{"formula": "bare (100)-oriented silicon surface with asymmetric dimers in a primitive (2×2) pattern", "case": "surface Si atom (bonded to 3 Si, and to Al of the adsorbate; 0.2 Å below the adsorbate-free surface's top heavy atom; one of 2 alike) beside reacted AlMe2Cl (split into CH3AlCl (on Si) and CH3 (on Si)), coverage 0.85 per nm²", "xc": "r2SCAN+rVV10", "remark": "other products may be lower", "lower end of the Si–Si bond-length range [Å]": 2.36, "largest bonded Si–Si distance [Å]": 2.41, "distance from surface Si to the bonded Al atom of the adsorbate [Å]": 2.55}